Computed values

compound  space group  system  functional  remark  log₁₀ of the permeability Φ (atoms m⁻¹ s⁻¹) at 100 °C  log₁₀ of the permeability Φ (atoms m⁻¹ s⁻¹) at 400 °C  log₁₀ of the permeability Φ (atoms m⁻¹ s⁻¹) at 800 °C
Nb$_4$N$_3$  I4/mmm  interstitial Cl (Cl$_{\mathrm{i}}$) diffusion, kick-out path with Cl replacing lattice N, fastest axis [001], HCl and H$_2$ partial pressures of 1 bar each, dilute limit, compound formation neglected  PBEsol + harmonic transition-state theory on rescaled r2SCAN geometries and vibrations  not checked against measurements; the small cell strains the saddle, raising its energy; a lower path may have been missed  -82.1  -37.8  -17.2